Calculated properties

Task: estimate the r²SCAN-D4//ωB97X-D3(BJ) result for the gas-phase protolysis Ni(CH2CHCH2)Cp + PH3 → Ni(PH2)Cp + CH3CHCH2 (remark: the same calculation in ωB97M-V missed its lab check on activation energies).
Answer: 298 K activation enthalpy for the triplet channel measured from the separated-reactant asymptote 111.9 kJ/mol

Task: estimate the optB88-vdW//rev-vdW-DF2 result for the bimolecular surface step between Ir(acac)* and H* on Ir(211) that yields Ir* + Hacac* (Hacac: acetylacetone (enol), acac: acetylacetonate) (remark: the same calculation in rev-vdW-DF2 missed its lab check; the saddle is only one stage's, and another may be higher; DFT didn't follow the whole path).
Answer: reaction barrier referenced to the separately adsorbed reactants 1.34 eV

Q: What does r²SCAN+rVV10 give for perovskite SrTiO₃ with 1 In and 1 Nb both substituting for Ti per 8 formula units (zero-stress geometry in P1, lowest-energy atomic arrangement found, axes chosen so that apc ≤ bpc ≤ cpc) (remark: not checked against measurements; the cell is polar, so this may be a frozen ferroelectric's response; omits the quantum motion that keeps real SrTiO3 non-polar; includes local shifts around the defects)?
A: The P_ionic from formal oxidation states is 13.4 μC/cm².

Task: estimate the DD-r²SCAN result for N_{O} in bixbyite indium oxide (spin state with total moment 0 μB for defect charge +5 and 1 μB for defect charge +4) (remark: it has rearranged away from the named sites; an unsure charge correction; the same atoms are lower as another defect; the host also self-traps holes; such values missed their lab check).
Answer: vertical absorption energy for exciting a valence band electron to the defect at charge +5 2.00 eV

Task: estimate the RPBE at r²SCAN's lattice result for a nearest-neighbor S_{C}–S_{C} pair in diamond (carbon) (+2 charge state, C_3v configuration).
Answer: mean S–C distance over 3 neighbors of the defect S with the shorter nearest-C distance 1.662 Å and average S–C bond length (3 bonds) for the defect S atom farther from its nearest C 1.680 Å

Q: What does RPBE//rev-vdW-DF2 give for the reaction CoCp2(g) + Si2H6(g) → CoSi2(s) + 5 C2H2(g) + 3 H2(g) (remark: this method missed its lab check, putting depositions too far uphill)?
A: The reaction energy from total electronic energies is 7.75 eV, the free energy of reaction, ΔGr, at 200 °C and a partial pressure of 1 bar for each gas is 3.15 eV, the free energy of reaction, ΔGr, at 300 °C and a partial pressure of 1 bar for each gas is 2.30 eV and the free energy of reaction, ΔGr, at 400 °C and a partial pressure of 1 bar for each gas is 1.44 eV.

Q: What does HSE06 give for Al_{Y} in bixbyite yttrium oxide (charge +2, spin 1, on the Y site with 6 O at a mean 2.28 Å, about C2 symmetry, nucleus: Y with 6 O at 2.22 to 2.43 Å, 2.24 Å from the atom with the most spin, mean of 2 alike) (remark: the isotropic part lacks core polarization)?
A: The isotropic part of the ⁸⁹Y hyperfine tensor is 4.46 MHz and the axial component b of the ⁸⁹Y hyperfine tensor (where A∥ = a + 2b) is 0.08 MHz.

Task: estimate the LAK on r²SCAN geometries result for an O atom (bonded to 3 In and 1 Zn; 3.08 Å from the defect) at an O vacancy holding one H (charge +1; as H on metal; the missing O was bonded to 2 In and 1 Ga; nearest metals In at 2.0 Å, Ga at 2.0 Å, In at 2.1 Å, Ga at 3.2 Å and Zn at 3.6 Å) in amorphous oxide with a metal composition of In:Ga:Zn = 2:1:2 (remark: such values missed their lab check; a learned potential made the glass; includes a lasting rearrangement of the glass).
Answer: ¹⁷O C_Q -1.23 MHz

Q: What does HISS give for V_{Zr} in zircon-type ZrSiO₄ (spin state with total moment 0 μB for defect charge 0 and 1 μB for defect charge -1, metastable form of the defect at charge -1) (remark: a lower electronic state was found; one charge is never the lowest (negative U); one vibration describes it poorly; such values missed their lab check)?
A: The Huang–Rhys factor for lattice relaxation after the charge-state change -1 → 0, evaluated in charge state 0 is 39, the accepting-mode phonon energy ħΩ for charge state 0, along the 0/-1 configuration coordinate is 69 meV, the Huang–Rhys factor for lattice relaxation after the charge-state change 0 → -1, evaluated in charge state -1 is 100 and the accepting-mode phonon energy ħΩ for charge state -1, along the 0/-1 configuration coordinate is 39 meV.

Task: estimate the r²SCAN on r²SCAN+rVV10 geometries result for a C atom (in a molecule with no bond to the surface; bonded to 2 H, C and S) of intact adsorbed HexSH on ruthenium (0001) bearing a complete H adlayer in the fcc positions (0.99 nm⁻² coverage).
Answer: initial-state Bader charge of C (no core hole) -0.05 e, Bader charge of C with the core hole (hole charge included) -1.06 e and increase in the adsorbate's Bader electron population with the core hole (an overestimate of the charge transfer) 0.29

Q: What does PBEsol on HSE06 geometries give for a nearest-neighbor Mg_{B}–Si_{B} pair in c-boron nitride (charge +1, spin 1/2, about Cs symmetry, nucleus: N with 4 B at 1.56 to 1.57 Å, 2.32 Å from the atom with the most spin)?
A: The isotropic part of the nitrogen-14 hyperfine tensor is 2.91 MHz, the ¹⁴N anisotropic hyperfine constant b (A∥ = a + 2b) is 3.30 MHz, the CQ(¹⁴N) is 0.41 MHz and the net spin within the atom's Voronoi cell is 0.052 electrons.

Task: estimate the PBEsol on HSE06 geometries result for Mo_{Al} in α-alumina (space group R3̄c) (charge 0, spin 3/2, about C3 symmetry, nucleus: Al with 6 O at 1.82 to 1.99 Å, 3.27 Å from the atom with the most spin, mean of 3 alike) (remark: the isotropic part lacks core polarization).
Answer: a_iso(²⁷Al) 6.79 MHz and ²⁷Al dipolar hyperfine coupling b (A∥ = a_iso + 2b) 0.69 MHz

Task: estimate the LDA on PBEsol geometries result for Pd randomly substituted for Ti in TiSi₂ (titanium disilicide) (space group Fddd) (36% of Ti sites, equivalent to 11.9 per 100 total lattice sites).
Answer: DOS at EF 0.37 states/(eV atom)

Q: What does r2SCAN give for Ni at the Mo(110)/TiN(111) coincidence interface with N-terminated TiN (interfacial solute density of one atom per 0.98 nm², 14:13 surface cells in coincidence at 0.8°, TiN side strained by 0.2% and -2.7%) (remark: this method missed its lab check; an idealized interface, with no sites tried inside the TiN; the fracture surfaces are metastable)?
A: The Rice-Wang strengthening energy per solute atom (positive = strengthening, negative = embrittling), solute remaining on the TiN surface is -0.71 eV and the shift in the work of separation per unit interface area due to segregation, for cleavage leaving the solute on TiN is -0.12 J/m².

Task: estimate the r²SCAN+rVV10 result for a loss peak (mostly the umbrella of CH3 bonded to two Rh) in the infrared difference spectrum (after less before, reacting groups only, field normal to the surface, 20 cm-1 line width) of the step Me* + H* → CH4 (earlier: CH4 dissociates at a bond to H) on uncovered (111) face of rhodium (supercell cross-section 1.0 nm²) (remark: such values missed their lab check in r2SCAN+rVV10; the product may have lower forms).
Answer: vibrational frequency in the harmonic approximation 1288 1/cm

Q: What does r2SCAN give for Niᵢ diffusion in HfB₂ (hafnium diboride) (space group P6/mmm)?
A: The local magnetic moment on Ni in the most stable configuration is 0 μ_B, the relaxation volume in the lowest-energy state is 20.9 Å^3 and the shortest Ni-B distance in the lowest-energy state is 1.93 Å.

Q: What does rev-vdW-DF2 with HSE06 band edges give for O_{As} in Al₂AsSb (space group P4̄m2) (ordered structure, atoms exchanged with the bulk elements) (remark: not checked against measurements)?
A: The defect formation enthalpy with the Fermi energy at midgap is -1.65 eV and the most stable charge state with the Fermi level at midgap is -1 e.

Task: estimate the RPBE + transition-state theory with a kT/h prefactor result for a C dangling bond (backed by three Si) near the interface of SiO2 on the polar faces of 4H-SiC (0.8 Å into the 4H-SiC from interface 2, the C face, (000-1), of 4H-SiC against SiO2, total charge 0, reaction: C-H → bare C + H on a nearby anion) (remark: one path at one site in one model; the same calculation in HSE06 missed its lab check).
Answer: decadic logarithm of the forward rate constant in 1/s, corrected for zero-point energy, at 125 °C -18.5 and decadic logarithm of the forward rate constant in 1/s, corrected for zero-point energy, at 400 °C -5.5

Task: estimate the HSE06 result for Ni on Al's site in wurtzite AlN (space group P63mc) (charge -2, spin 1/2, about Cs symmetry, nucleus: N with 3 Al at 1.81 to 1.83 Å and 1 Ni at 2.07 Å, 2.07 Å from the atom with the most spin, mean of 2 alike) (remark: the sign means little, as η is near 1).
Answer: CQ(¹⁴N) 0.42 MHz and quadrupolar asymmetry parameter ηQ 0.91

Task: estimate the harmonic transition-state theory on r²SCAN+rVV10//rev-vdW-DF2 result for acac release from surface-bound AlH₂(acac) on Al-terminated Ni₂Al₃(101̄1), with both fragments remaining adsorbed (acac: acetylacetonate) (remark: the same calculation in rev-vdW-DF2 missed its lab check on barriers; the saddle has no imaginary mode on a rigid slab; the barrier may be far too high, as the path may not begin at the reactant's lowest pose).
Answer: log10 kb (s⁻¹ per site, unit coverages) at 300 °C 7.6 and base-10 logarithm of the reactive sticking coefficient at 300 °C 0.0

Task: estimate the rev-vdW-DF2//r²SCAN+rVV10 result for the etch step (*N)2(*NH)SnF + HF(g) + H2O(g) → (*N)2SnF2···*NH2 + H2O(g) (HF adding across the Sn-N back bond (to *NH), with H2O as the proton's relay; Sn in place of the reacting Si atom) on β-Si₃N₄(0001) slab capped with 6.0 NH₂/nm² and 6.0 NH/nm² (supercell cross-section 1.50 nm²) (remark: not checked against measurements).
Answer: energy of co-adsorption of both molecules prior to reaction (exothermic negative) -1.38 eV

Task: estimate the LDA result for tetragonal HfO₂:Y,P (P42/nmc, 9.38% Y and 9.38% P relative to all cations) (fully relaxed Hf₂₆Y₃P₃O₆₄ supercell, one special quasi-random structure) (remark: the same calculation in r2SCAN+rVV10 missed its lab check; the tetragonal cell is distorted, and is tetragonal only on average).
Answer: relative energy with respect to the monoclinic phase -72.6 meV per formula unit

Q: What does r2SCAN give for an In atom (neighbours O at 2.13, 2.17, 2.19, 2.29, 2.35 and 2.44 Å; nearest metal Zn at 3.07 Å; 3.6 Å from the defect) at an O vacancy holding one H (charge 0; as H on metal; the missing O was bonded to 1 In, 1 Ga and 2 Zn; nearest metals Zn at 1.8 Å, Ga at 1.9 Å, Zn at 2.1 Å, In at 2.6 Å and Zn at 3.3 Å) in amorphous oxide with a metal composition of In:Ga:Zn = 4:2:3 (remark: not checked against measurements; a learned potential made the glass; it may ionize in a larger cell; this method's Ga and In couplings were 30 to 70% too small in two measured radicals; the isotropic part lacks core polarization; this form is never the stable one in HSE06)?
A: The a_iso(¹¹⁵In) is 222 MHz, the principal ¹¹⁵In hyperfine coupling constant of least magnitude is 220 MHz, the ¹¹⁵In hyperfine coupling tensor principal component (intermediate in magnitude) is 220 MHz and the principal hyperfine parameter Aii of ¹¹⁵In (largest in magnitude) is 227 MHz.

Task: estimate the DD-r²SCAN + one-dimensional multiphonon theory with HSE06 coupling result for a nearest-neighbor P_{Si}–Sn_{Si} pair in alpha-quartz silica (spin state with total moment 1 μB for defect charge 0 and 0 μB for defect charge -1, metastable form of the defect at charge -1) (remark: such values missed their lab check badly, and real capture can be far faster).
Answer: direct nonradiative multiphonon electron capture cross section at T = 300 K, initial charge state 0 6.3e-19 cm²

Task: estimate the RPBE//rev-vdW-DF2 result for the reaction CH2CHCH* → CH2CCH* + H* on Al/Rh-terminated RhAl(110) precovered with 5.9 Al(CH3) per nm² (1.01 nm² cell) (remark: not checked against measurements; the layer rearranges into a higher form than its reference, and a lower one may exist; an adsorbed state may be short-lived).
Answer: ΔE of reaction with adsorbates at infinite separation 0.58 eV

Q: What does r2SCAN give for a nearest-neighbor Be_{Ga}–Si_{Ga} pair in GaN (gallium nitride) (charge 0, Cs symmetry, local vibrational mode: the 2nd highest of 9, mainly a stretch of N-Si) (remark: may lie within the host's longitudinal optical band)?
A: The vibrational frequency in the harmonic approximation is 770 1/cm, the harmonic wavenumber for ²⁸Si → ³⁰Si isotopic substitution at the Si atom of the defect is 768 1/cm and the harmonic vibrational frequency with one ¹⁴N atom 1.78 Å from the defect's Si replaced by ¹⁵N is 757 1/cm.

Q: What does DD-PBE0 on HSE06 geometries give for Cl on O's site next to Zn on Ga's site in beta-Ga2O3 (space group C2/m) (charge +1, spin 1/2, on the Ga site with 4 O at a mean 1.84 Å and the O site with 3 Ga at a mean 1.91 Å, about C1 symmetry, nucleus: Cl with 1 Zn at 2.31 Å and 2 Ga at 2.35 to 2.37 Å, part of the defect, 3.18 Å from the atom with the most spin) (remark: the isotropic part lacks core polarization)?
A: The Fermi contact term for ³⁵Cl is -0.46 MHz and the ³⁵Cl dipolar hyperfine constant T (A∥ = a_iso + 2T) is 1.03 MHz.

Task: estimate the optB86b-vdW on r²SCAN geometries result for Mgᵢ in V₂N (divanadium nitride) (space group P3̄1m) (remark: not checked against measurements; it pushes an atom of V off its site).
Answer: heat of solution of Mg from bulk magnesium 6.46 eV

Q: What does r²SCAN+rVV10 give for the etch step *Ta + *OH + HF(g) + NH3(g) → *Ta-F + H2O(g) + NH3(g) (HF turning OH into H2O, with NH3 as the proton's relay) on amorphous Ta2O5 with 4.7 OH per nm² (at a site with one Ta that starts bonded to O at 1.88, O at 1.89, O at 1.90, O at 1.91 and O at 2.05 Å, 1.27 nm² cell) (remark: not checked against measurements; a higher saddle may lie on the way; one patch of a glass that a learned potential made; the saddle covers only a later part of the step; the surface is metastable, as it has a lower form)?
A: The forward barrier from the starting geometry of the path is 0.02 eV and the ETS (relative to separated reactants) is -2.00 eV.

Q: What does r²SCAN with a full core hole give for an O atom (neighbours Zn at 1.95 Å (which has 4 O), Zn at 2.07 Å (4 O), In at 2.18 Å (5 O), In at 2.22 Å (5 O)) in amorphous oxide with a metal composition of In:Ga:Zn = 3:1:2 (pristine structure from quench run 6, 1 eV line broadening, absolute energy scale set by the measured peak of ZnO) (remark: not checked against measurements; a learned potential made the glass)?
A: The O K-edge absorption cross section at the 1st of 3 peaks is 0.91 Mb, the cross section at the 2nd of 3 maxima in the O K-edge NEXAFS is 0.76 Mb and the σ_abs at the 3rd of 3 O K-edge peaks is 0.41 Mb.

Task: estimate the HSE06 on r²SCAN+rVV10 geometries result for scandium-doped Hf₀.₅Zr₀.₅O₂ in the polar Pca2_1 phase, Sc on 12.5% of cation sites with compensating V_O on 3.12% of O sites ((111) film, 0% biaxial strain, Hf₁₄Zr₁₄Sc₄O₆₂ SQS cell, homogeneous polarization switching via the tetragonal phase) (remark: not checked against measurements).
Answer: ferroelectric switching barrier 26.1 meV per formula unit

Task: estimate the rev-vdW-DF2 result for Sb₂Te₃ (antimony telluride) (space group R3̄m) (tetradymite structure, uniaxial tensile stress along [21̄1̄0]).
Answer: true tensile stress σ at ε = 1% 0.50 GPa, true tensile stress σ at ε = 2.5% 1.19 GPa and true tensile stress σ at ε = 5% 2.25 GPa